First-principles data

According to r2SCAN+D3(BJ), InCu (No. 166) has a density of states within about 0.2 eV of the Fermi level of 0.356 states/eV per atom and a mean Fermi velocity of 12.43 10⁵ m/s.
According to GLLB-SC, a nanosheet of PdPtSe2S2 (under an in-plane biaxial strain of +1.6%) has a mean electron mass of 0.60 electron masses.
According to DFT (PBEsol), Si4Ge3C (No. 215) ([111] axis strained uniaxially by -0.5%) has a calculated band gap of 0.00 eV.
According to DFT (PBE), Al3Cu2Pt (No. 123) (remark: doubtful: it includes the strain energy of another functional's geometry) has an energy of formation of -0.44 eV per atom.
At the r2SCAN meta-GGA level, a nanosheet of HfSSe (under an in-plane biaxial strain of +2.4%) shows a mean distance to the nearest neighbour of 2.602 Å, a height between the outermost atoms of 3.112 Å, a shortest distance from Se to its first shell of neighbours of 2.682 Å and a longest distance from Se to its first shell of neighbours of 2.689 Å.
According to vdW-DF-cx, Ni5CoIr2Si8 (No. 6) (6 GPa) has a density of states within about 0.4 eV of the Fermi level of 0.314 states/eV per atom.
At the r2SCAN meta-GGA level, Mo7Ta (No. 12) (8 GPa) shows a longest distance from Ta to its first shell of neighbours of 2.738 Å and a change in volume of -2.797 %.
According to PET-OMat-S (machine-learned potential), Au2SnS3 (Cc) has an energy of formation of -0.23 eV per atom.
At the PBE+SOC level, TiSnC2 (No. 166) (1.5 GPa) shows a density of states within about 0.2 eV of the Fermi level of 0.202 states/eV per atom and a mean Fermi velocity of 5.037 10⁵ m/s.
According to GLLB-SC, HfSn2GeO8 (Imm2) has a mean electron mass of 0.31 electron masses.
According to r2SCAN meta-GGA, NbTiSr2O6 (No. 123) ((001) biaxial strain, ε∥ = -3%, ε⊥ = 0) has a density of states within about 0.2 eV of the Fermi level of 0.185 states/eV per atom.
According to DFT (PBEsol), ordered TiSi0.75Ge0.25 (No. 10) has a volume of 14.6 Å³ per atom.